{"compound": "Ru-Ir compound Ru10Ir17", "space_group": "F-43m, no. 216", "method": "r2SCAN meta-GGA", "density [g/cm³]": 18.85, "energy above competing phases [meV/atom]": 31, "cohesive energy [eV/atom]": 6.83, "states at Fermi level [per eV per atom]": 0.98}
{"compound": "Ta-Ni compound TaNi", "space_group": "P4/nmm, no. 129", "method": "r2SCAN meta-GGA", "density [g/cm³]": 13.96, "energy above competing phases [meV/atom]": 46, "cohesive energy [eV/atom]": 6.55, "states at Fermi level [per eV per atom]": 0.52}
{"compound": "lithium titanium nitride Li2TiN2", "space_group": "P-3m1, no. 164", "method": "r2SCAN meta-GGA", "density [g/cm³]": 3.41, "cohesive energy [eV/atom]": 4.71}
{"compound": "Ca-La-Ni compound CaLaNi4", "space_group": "F-43m, no. 216", "method": "r2SCAN meta-GGA", "density [g/cm³]": 7.34, "cohesive energy [eV/atom]": 4.31, "states at Fermi level [per eV per atom]": 0.955}
{"compound": "magnesium beryllium telluride Mg3Be4Te7", "space_group": "P2_1, no. 4", "method": "r2SCAN meta-GGA", "density [g/cm³]": 4.40, "energy above competing phases [meV/atom]": 38, "cohesive energy [eV/atom]": 3.27}
{"compound": "ReAu11Bi6Sb12Te6", "space_group": "P-3", "method": "r2SCAN meta-GGA", "density [g/cm³]": 10.19, "energy above competing phases [meV/atom]": 72, "cohesive energy [eV/atom]": 2.90, "states at Fermi level [per eV per atom]": 0.44}
{"compound": "Ac3B3N", "space_group": "P-1, no. 2", "method": "r2SCAN meta-GGA", "density [g/cm³]": 8.12, "cohesive energy [eV/atom]": 5.42}
{"compound": "barium hafnium nitride BaHf2N3", "space_group": "P-3m1, no. 164", "method": "r2SCAN meta-GGA", "density [g/cm³]": 10.44, "energy above competing phases [meV/atom]": 41, "cohesive energy [eV/atom]": 6.50, "states at Fermi level [per eV per atom]": 0.19}
{"compound": "cubic NaTaO3", "space_group": "Pm-3m", "method": "r2SCAN meta-GGA", "density [g/cm³]": 6.82, "cohesive energy [eV/atom]": 6.39, "experiment": "NaTaO3 (perovskite type, Pnma): density = 7.119 g/cm³ (X-ray cell volume)"}
{"compound": "sodium tantalum sulfide Na3TaS4", "space_group": "P-42_1c, no. 114", "method": "r2SCAN meta-GGA", "density [g/cm³]": 3.39, "energy above competing phases [meV/atom]": 23, "cohesive energy [eV/atom]": 4.21}
{"compound": "yttrium copper arsenide YCuAs2", "space_group": "P4/nmm, no. 129", "method": "r²SCAN+rVV10", "density [g/cm³]": 6.79, "energy above competing phases [meV/atom]": -41, "cohesive energy [eV/atom]": 4.61, "states at Fermi level [per eV per atom]": 0.19}
{"compound": "Na2Lu4Si8PN17", "space_group": "Cm, no. 8", "method": "r2SCAN meta-GGA", "density [g/cm³]": 5.51, "energy above competing phases [meV/atom]": 30, "cohesive energy [eV/atom]": 5.82}
{"compound": "rubidium barium calcium hydride RbBa2Ca2H9", "space_group": "R-3m, no. 166", "method": "r²SCAN+rVV10", "density [g/cm³]": 3.25, "energy above competing phases [meV/atom]": 67, "cohesive energy [eV/atom]": 2.75}
{"compound": "KAu4In6", "space_group": "P-6m2", "method": "r2SCAN meta-GGA", "density [g/cm³]": 9.83, "energy above competing phases [meV/atom]": 7, "cohesive energy [eV/atom]": 2.95, "states at Fermi level [per eV per atom]": 0.31}
{"compound": "hafnium cadmium nitride Hf2Cd2N", "space_group": "P-3m1, no. 164", "method": "DFT-LDA", "density [g/cm³]": 11.88, "energy above competing phases [meV/atom]": -28, "states at Fermi level [per eV per atom]": 0.37}
{"compound": "Ac6WO12", "space_group": "R-3", "method": "r²SCAN+rVV10", "density [g/cm³]": 8.70, "energy above competing phases [meV/atom]": 15, "cohesive energy [eV/atom]": 6.91}